ZrNCl [R-3m]; r2SCAN+rVV10; energy of formation -2.19 eV/atom
tetragonal Mn-Sn compound MnSn4 [I4/mmm]; r2SCAN+rVV10; density 7.03 g/cm³; energy above competing phases 42 meV/atom; cohesive energy 3.45 eV/atom; states at Fermi level 0.38 per eV per atom
orthorhombic Zr2S (zirconium sulfide) [Pnnm], (010) surface; PBEsol; surface energy 1.61 J/m2
orthorhombic Pr3Ge2Si2(100) surface [Immm]; r²SCAN; surface energy 0.87 J/m2
CoPS [P213]; HSE06; computed least direct gap 2.46 eV
monoclinic Fe2O(SO4)2 [C2/m]; r2SCAN+U; shear modulus 36 GPa; Young's modulus 89 GPa
cubic RhPS(100) surface [P213]; r2SCAN+rVV10; surface energy 1.61 J/m2
tetragonal CuHg2GaS4 (copper mercury gallium sulfide) [I-4]; HSE06; computed band gap 0.98 eV
monoclinic (NH4)2Cu(C2O4)2 [P21/c]; r2SCAN+rVV10 (remark: the magnetic order is undecided); net moment 0.04 μB/atom
hexagonal TlCu(CO3)(OH) [P63/m]; r2SCAN+U (remark: the magnetic order is undecided); net moment 0.12 μB/atom
tetragonal MgCdZn2S4 (magnesium cadmium zinc sulfide) [I-42m]; GW (G₀W₀@HSE06); computed band gap 3.92 eV
Rb2CdGeTe4 [I-42m]; r2SCAN+rVV10; net moment 0.00 μB/atom
C3H9O3NS [P212121]; r2SCAN+D4; shear modulus 8 GPa; Young's modulus 21 GPa
Li2SrSnSe4 [I-42m]; r²SCAN; computed band gap 2.09 eV
CaCoGe2O6 [C2/c]; r2SCAN+U; net moment 0.00 μB/atom
cubic Sc-Ni-Cu compound ScNi4Cu [F-43m]; r²SCAN; volume 12.3 Å³/atom